[r2SCAN ΔSCF on r2SCAN+rVV10 geometries] uncovered (110) face of molybdenum, Cl atom (in ClMoO2; bonded to Mo) of reacted MoO2Cl2 (split into ClMo (on Mo), 2 × O (on Mo) and Cl (on Mo)), areal coverage of 0.89 per square nanometer (remark: not checked against measurements; other products may be lower; a charge-transfer final state, so the main line may lie higher): Cl 2p3/2 CLS vs. Mo-bonded Cl in gas-phase MoO2Cl2 (WF of the adsorbate-free surface added) = -4.15 eV, final-state relaxation contribution to the Cl 2p3/2 chemical shift from chlorine bonded to molybdenum in the free MoO2Cl2 molecule, vacuum-referenced by adding the adsorbate-free surface's work function = -2.36 eV
[r2SCAN+rVV10 on rescaled rev-vdW-DF2 geometries] Ru-doped ferromagnetic Ni(111) (one Ni site substituted, 4.0 Å below the surface) (remark: the same calculation in rev-vdW-DF2 missed its lab check on pure metals): ΔE for host + Ru(s) → host with Ru replacing one Ni + Ni(s, ferromagnetic) = 0.47 eV
[HSE06 hybrid DFT] missing oxygen atom in a low-density amorphous InGaZnO4 network of 5.24 g/cm³, N = 168 atoms, sample 1, EF − E_CBM = 0, with respect to ½O2 (remark: a learned potential made the glass; not checked against measurements): E_form (q = +2, most stable site) = 2.77 eV, E_form (q = 0, most stable site) = 2.38 eV
[DFT (PBEsol)] α-cristobalite SiO2(101) with 4.9 single silanols per nm², band of the Hf-Cl stretch of Cl bonded to Hf (one mode per cell) at the reacting site after the step O-HfCl3* + H2O → O-HfCl2(OH)* + HCl (earlier: HfCl4 binds at O-H and loses Cl as HCl), 1.6 nm² cell (remark: not checked against measurements; the product may have lower forms; less sure, as it couples to atoms that were held): absolute IR intensity A per cell (E-field perpendicular to the surface) = 40 km/mol
[LAK] an O vacancy in a stack of amorphous Al2O3 between Mo(110) electrodes with 6.2 more O per nm², 7.5 Å from the electrode's outer plane at interface 2, in the amorphous Al2O3, at a site bonded to 3 Al, 8.9×10¹³ per cm² (remark: one site in one model; another charge is nearly as low): defect charge state q at the Fermi level of the electrode = 2 e, ΔN_Bader of the electrode due to the defect (positive for electrons gained) = 0.99
[LAK on r2SCAN geometries] Be-doped GaAs (F-43m, 6.9×10²⁰ cm⁻³, 3.12% of Ga sites substituted), without spin-orbit coupling, periodic arrangement of neutral dopant atoms, undoped bulk r2SCAN cell dimensions (remark: not checked against measurements): εv − εF = 0.218 eV, depth of the Fermi level below the CBM = 1.646 eV
[r2SCAN+rVV10] Hf0.5Zr0.5O2:(La,Ta) in the polar Pca2₁ phase, on 6.25% and 6.25% of cation sites respectively, unstressed, a single quasi-random Hf14Zr14La2Ta2O64 supercell, uniform P reversal in which polar and spacer layers trade places: mean anion displacement relative to the cations = 0.563 angstrom, mean effective charge of an anion over its switching displacement = -1.96 e
[HSE06 on r2SCAN+rVV10 geometries] GaN with 8.33% cation-site Gd doping in the layered-hexagonal (h-BN-type) phase, layers held planar, stress-free, Ga44Gd4N48 SQS supercell, one configuration (remark: this method missed its lab check; 4f levels left out): theoretical band gap Eg (counting any defect levels) = 2.52 eV
[HSE06 hybrid DFT] Al2O3/Si(001) interface, Al atom (bonded to 6 O at 1.85 to 2.10 Å; 6.2 Å into the amorphous Al2O3 from the interface) in a stack (remark: one small model of the interface): ground-state IAO charge of Al = 1.29 e
[CCSD(T)//ωB97X-D3(BJ)] gas-phase dissociation MoCl(OEt) → Mo(OEt) + Cl (remark: not checked against measurements): ΔE_diss(0 K) = 4.34 eV
[ωB97X-D3(BJ)] gaseous TaCl4(NMe2)⁻, doublet, anion of: tetrachloro(dimethylamido)tantalum: ∠(Cl–Ta–N)_max = 109 deg
[HSE06 hybrid DFT] wurtzite-type ZnO containing Y at 8.33% of cation sites and charge-balancing cation vacancies at 4.17% of cation sites, fully relaxed, single Zn42Y4O48 SQS, single domain (remark: the same calculation in r2SCAN+rVV10 missed its lab check; functionals disagree widely): d33,f of a substrate-clamped film along the c axis = 0.40 pm/V